## NiVSe3 (Ama2)
r²SCAN+rVV10 results
nearest neighbours (Ni–Se): 2.26 Å
nearest neighbours (V–Se): 2.41 Å

## Zr5Ru3 (P4/mmm)
r2SCAN results
nearest neighbours (Zr–Ru): 2.83 Å

## Mg2Ir2B (Immm)
r2SCAN results
nearest neighbours (Ir–B): 2.07 Å
nearest neighbours (Mg–Ir): 2.76 Å

## Y3Rh2Ir (P-3m1)
r2SCAN results
nearest neighbours (Y–Ir): 2.95 Å
nearest neighbours (Y–Rh): 2.95 Å

## Mg2CrRh3 (Cmmm)
r2SCAN results
nearest neighbours (Cr–Rh): 2.59 Å
nearest neighbours (Mg–Rh): 2.62 Å

## Ti3Mn2Si3 (Cmcm)
r2SCAN results
nearest neighbours (Mn–Si): 2.30 Å
nearest neighbours (Ti–Si): 2.60 Å

## Pd14InSb (P4/mmm)
r2SCAN results
nearest neighbours (Pd–Pd): 2.77 Å
nearest neighbours (Pd–Sb): 2.77 Å
nearest neighbours (Pd–In): 2.78 Å

## RbNaCu2F6 (P4/mmm)
r2SCAN results
nearest neighbours (Cu–F): 1.95 Å
nearest neighbours (Na–F): 2.74 Å
nearest neighbours (Rb–F): 2.83 Å

## InUCl6 (R-3)
r²SCAN+U results
nearest neighbours (U–Cl): 2.54 Å
nearest neighbours (In–Cl): 3.15 Å

## Y2CoPtSi4 (Amm2)
r2SCAN results
nearest neighbours (Co–Si): 2.22 Å
nearest neighbours (Pt–Si): 2.36 Å
nearest neighbours (Y–Si): 3.03 Å

## AgAu9Sn2 (P-1)
r2SCAN results
nearest neighbours (Ag–Au): 2.73 Å
nearest neighbours (Au–Sn): 2.74 Å
nearest neighbours (Au–Au): 2.78 Å

## VWMoMn (F-43m)
r2SCAN results
nearest neighbours (V–Mn): 2.65 Å
nearest neighbours (V–Mo): 2.65 Å
nearest neighbours (W–Mo): 2.65 Å